Computed values

Task: estimate the harmonic transition-state theory on optB88-vdW//rev-vdW-DF2 result for the reaction Al(CH3)* → Al* + CH3* on Al/Rh-terminated RhAl(110) precovered with 5.9 Al(CH3) per nm² (1.01 nm² surface supercell) (remark: the same calculation in rev-vdW-DF2 missed its lab check on clean surfaces' barriers; the layer rearranges into a higher form than its reference, and a lower one may exist; the barrier may be too high, as the path starts above the reactants' lowest state; the saddle has no imaginary mode on a rigid slab).
Answer: base-10 logarithm of the per-site reverse rate constant in s⁻¹ at 300 °C and unit coverages 10.9

Task: estimate the HSE06 on r²SCAN geometries result for an O atom (bonded to 4 Zn at 1.90 to 2.06 Å) in amorphous ternary oxide containing indium and zinc in a mole ratio of 1 to 3 (no defects, quench #5) (remark: such values missed their lab check; a learned potential made the glass).
Answer: NQCC C_Q for ¹⁷O 2.07 MHz

Q: What does r²SCAN+rVV10 give for the band of the antisymmetric deformation of CH3 bonded to Si (6 modes per cell) at the reacting site after the step O-H* + SiMe3(NMe2) → O-SiMe3* + HNMe2 on hydroxylated α-Al2O3(1-102), with 4.1 terminal OH and 4.1 bridging OH per nm² (1.2 nm² cell) (remark: not checked against measurements; the product may have lower forms)?
A: The infrared intensity per cell for polarization perpendicular to the surface is 6.2 km/mol.

Q: What does HSE06 on r²SCAN geometries give for a Ga atom (bonded to 4 O; 3.62 Å from the defect) at an O vacancy (charge +2; the missing O was bonded to 2 Ga and 1 Zn; nearest metals Ga at 1.8 Å, Zn at 2.4 Å, Ga at 2.5 Å, Ga at 3.2 Å and Ga at 3.5 Å) in amorphous ternary oxide containing gallium and zinc in a mole ratio of 5 to 1 (remark: such values missed their lab check; a learned potential made the glass)?
A: The C_Q(⁷¹Ga) is 24.6 MHz.

Task: estimate the r2SCAN result for a Zn atom (bonded to 5 O; to 4 O without the defect; 2.42 Å from the defect) at interstitial H (charge -1; as a hydroxyl; nearest metals Zn at 2.4 Å, Zn at 2.4 Å, Zn at 2.4 Å, Ga at 2.6 Å and In at 2.7 Å) in amorphous multicomponent oxide with In, Ga and Zn cations in a mole ratio of 5:1:6 (remark: not checked against measurements; a learned potential made the glass; it may ionize in a larger cell; metals trap two of the electrons, and in HSE06 such forms are almost never as stable as charge +1; includes a lasting rearrangement of the glass; without the cell's charged background, about 0.2 eV higher per unit of positive charge; with the core hole its sign may differ).
Answer: initial-state chemical shift of the Zn 1s binding energy from its mean in the defect-free film -0.27 eV and initial-state Zn 1s core-level binding energy shift relative to the same atom in the defect-free structure 0.03 eV

Q: What does r2SCAN give for a free-standing 0.99 nm thick (010) film of ZrSi2 (Cmcm) (6 atomic layers, both faces Si-terminated and cut 2.14 Å above the next Zr layer, 300 K, current along [001]) (remark: not checked against measurements)?
A: The ballistic electrical conductance per unit width with a rigid -0.2 eV shift of the Fermi level is 10.5 G₀/nm, the ballistic electrical conductance per unit width with a rigid -0.1 eV shift of the Fermi level is 11.3 G₀/nm, the ballistic electrical conductance per unit width with a rigid +0.1 eV shift of the Fermi level is 9.14 G₀/nm and the ballistic electrical conductance per unit width with a rigid +0.2 eV shift of the Fermi level is 7.68 G₀/nm.

Q: What does r²SCAN with HSE06 band edges give for Ta_Zn in Zn₄SeS₃ (No. 215) (alloy with ordered site occupancies)?
A: The most positive stable charge state is 3 e and the lower end of the stable charge-state range is -1 e.

Task: estimate the PBEsol result for the band of the N-H stretch of hydrogen-bonded NH bonded to three Al (one mode per cell) at the reacting site after the step O-H* + HfCl4 → O-HfCl3* + HCl on AlN(101̄0) surface with each top-layer Al capped by one OH and each top-layer N by one H (0.9 nm² supercell) (remark: not checked against measurements; the product may have lower forms; rough, from few k-points).
Answer: sum of the two in-plane components of the infrared intensity per cell 180 km/mol

Task: estimate the detailed balance with unit sticking on optB88-vdW//rev-vdW-DF2 result for CH3C(CH2)OH adsorbed on W(110) (remark: the same calculation in rev-vdW-DF2 missed its lab check on binding energies).
Answer: log10(kd/s⁻¹) for desorption at 200 °C -2.3, log10(kd/s⁻¹) for desorption at 300 °C 1.3 and log10(kd/s⁻¹) for desorption at 400 °C 3.8

Q: What does HSE06 give for N on Te's site next to a vacancy of Te in ZnTe (F-43m) (in its lowest form at each charge) (remark: not checked against measurements)?
A: The P_min (q = +1, EF at VBM), lowest principal value of the elastic dipole tensor Pij (P > 0 for expansion) is -8.4 eV, the intermediate principal value of the elastic dipole tensor (positive = expansive) for charge state +1, Fermi level at the VBM is -7.9 eV and the highest principal component of the elastic dipole tensor, P_max (charge state +1, Fermi level at the valence band maximum, positive for expansion of the host) is -3.8 eV.

Task: estimate the ωB97M-V//ωB97X-D3(BJ) result for gaseous Rh(NH3) (name: amminerhodium).
Answer: proportion of Rh 5s character in the extra electron's orbital at the fragmented anion geometry 97 % and square root of the mean-square radius of the fragmented anion's excess-electron orbital 2.5 Å

Q: What does HSE06 on r²SCAN geometries give for an O atom (bonded to 2 In and 2 Ga; to 2 In and 1 Ga without the defect; 2.59 Å from the defect) at interstitial H (charge -1; as H on metal; nearest metals Ga at 1.8 Å, In at 1.9 Å, Ga at 2.6 Å, In at 2.8 Å and Zn at 3.5 Å) in a-InGaZnO₄ cooled at a rate of 3 × 10¹² K/s (remark: such values missed their lab check; a learned potential made the glass; usually not the lowest form at this charge; includes a lasting rearrangement of the glass)?
A: The NQCC C_Q for ¹⁷O is -2.49 MHz.